Calculated properties

orthorhombic PtGeSe(010) surface (Pca2_1), Se termination above Pt, from the bulk band edges; r2SCAN; ionization potential 5.8 eV
monoclinic LaAl3O6(10-1) surface (C2/c), Al termination above 2 O, from the bulk band edges; r2SCAN; ionization potential 7.0 eV
trigonal NaTb(SO4)2·H2O(10-10) surface (P3_121), half a plane of H termination above half a plane of H, O (out of OH) and O, from the bulk band edges; HSE06 (remark: 4f levels left out); ionization potential 8.1 eV
Sc2IrO6 (P42/mnm), (110) surface, ending in O over 2 O, from the bulk band edges; HSE06; ionization potential 8.0 eV
Mn2TiO6 (P-31m), (10-11) surface, ending in O over O and Mn, from the bulk band edges; HSE06; ionization potential 8.4 eV
CaReO4Cl·2H2O (Cmcm), (110) surface, ending in Ca over O, from the bulk band edges; HSE06; ionization potential 7.4 eV
monoclinic SnPO3F(121) surface (P2_1/c), 2 O termination above O, from the bulk band edges; r2SCAN+rVV10; ionization potential 6.7 eV
orthorhombic LaY2TaO7(001) surface (Cmcm), 2 O termination above LaTa, from the bulk band edges; HSE06; ionization potential 6.4 eV
cubic perovskite CsHgF3(100) surface, CsF termination above HgF2, from the bulk band edges; r2SCAN; ionization potential 5.2 eV
antifluorite Mg2Si(110) surface, half a plane of Mg2Si termination above Mg2Si, from the bulk band edges; r2SCAN; ionization potential 3.8 eV
rhombohedral MnHfO3(10-17) surface (R-3), O termination above Mn, O and HfO, from the bulk band edges; r2SCAN+U; ionization potential 5.9 eV
monoclinic InPO4·2H2O(11-1) surface (P2_1/c), half a plane of H termination above H (out of O2H), 2 O (out of O2H), half a plane of H and 3 O, from the bulk band edges; HSE06; ionization potential 8.8 eV
rhombohedral HgGa2Se2(0001) surface (R-3m), half a plane of Hg termination above Se, from the bulk band edges; HSE06; ionization potential 5.7 eV
stibnite Sb2S3(201) surface, half a plane of S termination above S (out of SbS), Sb (out of SbS), Sb and S, from the bulk band edges; r2SCAN+rVV10; ionization potential 5.9 eV
orthorhombic MgBeO2(100) surface (Pna2_1), MgO termination above Be, from the bulk band edges; HSE06; ionization potential 6.8 eV
orthorhombic C3H6KO7P(001) surface (P2_12_12_1), H termination above half a plane of H, O (out of CO), H, C (out of CO), half a plane of H and CP, from the bulk band edges; r2SCAN+rVV10; ionization potential 6.1 eV
Wadsley–Roth Nb9O21(PO4) (I-4), (120) facet, O termination above O, O, O and O, from the bulk band edges; HSE06; ionization potential 9.1 eV
AgZrO(AsO4) (C2/c), (110) surface, ending in Ag (out of AgAs) over O, As (out of AgAs) and O, from the bulk band edges; r2SCAN; ionization potential 6.5 eV
monoclinic Sr2Ni(PO4)2(100) surface (P2_1/c), SrO termination above O, from the bulk band edges; HSE06; ionization potential 6.5 eV
orthorhombic TlFe2Se2(021) surface (Cmcm), half a plane of Fe termination above Se, from the bulk band edges; r2SCAN; ionization potential 3.6 eV
Ba3Zr2TiO9 (P-3m1), (10-10) surface, ending in half a plane of O over BaZrO, 2 O and BaZrO, from the bulk band edges; r2SCAN; ionization potential 6.4 eV
tetragonal Cd5TeS4(100) surface (I-4m2), Cd5TeS4 termination above Cd5TeS4, from the bulk band edges; r2SCAN+rVV10; ionization potential 5.7 eV
orthorhombic CuSbOSe(110) surface (Aem2), Sb termination above Se, from the bulk band edges; HSE06; ionization potential 5.2 eV
monoclinic Na(CH4ON2)Cl·H2O(100) surface (C2), H termination above H and N, from the bulk band edges; HSE06; ionization potential 6.3 eV